Task: estimate the PET-OMat-S (machine-learned potential) result for orthorhombic Co3AgCu3 [Imm2, orthorhombic].
Answer: shear modulus (Hill average) 49.39 GPa, Young's modulus (Hill average) 133.1 GPa, Poisson's ratio (Hill average) 0.347, longitudinal speed of sound in a polycrystal 4.798 km/s, transverse speed of sound in a polycrystal 2.322 km/s and elastic Debye temperature 336.5 K

Q: What does mTASK give for A15 V3Co (remark: doubtful: the run may have ended in a false, metastable or unconverged electronic or spin state)?
A: The density of states within about 0.2 eV of the Fermi level is 0.605 states/eV per atom.

Task: estimate the SCAN+rVV10 result for rhombohedral RuNi2Si4 [R-3m, rhombohedral].
Answer: formation energy -0.37 eV per atom

Q: What does PET-OMat-S (machine-learned potential) give for tetragonal Co2NiCu [P4mm, tetragonal]?
A: The formation energy is 0.05 eV per atom.

Q: What does r2SCAN+rVV10 give for TiMo3S2Te6 [P3m1] (at 4.5 GPa)?
A: The volume is 22.0 Å³ per atom.

Task: estimate the HSE06 result for tetragonal Zn3SnSe2Te2 [P4/mmm, tetragonal].
Answer: calculated band gap 0.00 eV

Task: estimate the PBEsol result for orthorhombic Ta3NbW2Ag2 [Pmm2, orthorhombic].
Answer: calculated band gap 0.00 eV

Task: estimate the r2SCAN result for AgHgF3 [Pm-3m].
Answer: volume 17.9 Å³ per atom

Q: What does HSE06 give for cubic SrGeCl6 [Fm-3m, cubic]?
A: The bulk modulus is 24 GPa.

Q: What does HSE12s give for orthorhombic SrZrSe3 [Pnma, orthorhombic] (uniaxial [001] strain of +1%)?
A: The calculated band gap is 0.86 eV.

Task: estimate the r2SCAN result for tetragonal Ti2Ni4CdGa [P4/mmm, tetragonal] (in the Ti2Ni4InGa lattice).
Answer: mean distance to the nearest neighbour 2.560 Å and mean distance from the Cd site to its 14 nearest neighbours 2.816 Å

Q: What does r2SCAN give for tetragonal FeNi9Zn2 [P4/mmm, tetragonal]?
A: The volume is 11.0 Å³ per atom.

Q: What does HSE12 give for trigonal Pd2AuAgSn4 [P-3m1, trigonal] (uniaxial [0001] strain of +0.5%)?
A: The volume is 21.3 Å³ per atom.

Q: What does PBEsol+DMFT give for CuCr5Se8 [F-43m]?
A: The largest lasting moment of a d shell in the paramagnet is 3.929 μB and the largest instantaneous moment of a d shell is 4.081 μB.

Q: What does HSE06 give for FrAgCu2S2 [C2/m]?
A: The calculated band gap is 2.68 eV.

Task: estimate the r2SCAN result for hexagonal Cd4Pd2GaAl [P-6m2, hexagonal] ((0001) in-plane biaxial strain of +2.4%) (remark: doubtful).
Answer: energy relative to the unstrained cell 12.06 meV/atom